SnGeO4 in Cmmm, -1.5% biaxial strain in the (001) plane / PBEsol / volume 10.6 Å³ per atom
Ca2AsP7 in P1 / PBEsol / volume 23.0 Å³ per atom
In3PAsSb in Cm / PBEsol / volume 29.3 Å³ per atom
InAlBP3 in Cm / PBEsol / volume 18.4 Å³ per atom